C₆H₄F₄Br₂P₂ [P1̄, no. 2] was studied in HSE06+D3, where its theoretical minimum direct energy gap equals 3.888 eV.